Computed values

crystal	symmetry	method	remark	surface energy [J/m2]
(010)-oriented Rb3SbSe4 surface	Pnma	r2SCAN+rVV10	-	0.26
(221)-oriented Pd3NdSe4 surface	Pm-3n	r²SCAN	perhaps lowered by a distortion	0.72
(01-13)-oriented ScCa2O3 surface	P-3m1	r2SCAN+rVV10	-	1.05
(100)-oriented NbUCsO6 surface	P2_1/c	r²SCAN	-	0.24